Task: estimate the PBE+D3(BJ) result for Te substituting for I in rhombohedral NiBrI in R3m (1 in 8).
Answer: unit cell dimension a 3.754 Å, c-axis length 18.25 Å, average distance from the dopant site to its 3 nearest neighbors 2.586 Å and change in average atomic volume -1.701 %

Task: estimate the PBEsol result for Ni substituting for Si (next to 6 Co, 1 Pt and 6 Si) in rhombohedral Co3PtSi4 in R3 (12.5% Ni).
Answer: unit cell dimension a 6.287 Å, c-axis length 8.054 Å, average distance from the dopant site to its 13 nearest neighbors 2.581 Å and change in average atomic volume 0.231 %